Simulation summary

PET-OMAD-S+D3(BJ) (machine-learned potential) gives In₂Ga₂SSe₃ [Cm] a formation energy of -0.50 eV/atom.
DFT (r2SCAN) gives In₂Ga₂As₃N [Pm] (remark: doubtful: it includes the strain energy of another functional's geometry) a formation energy of -0.26 eV/atom.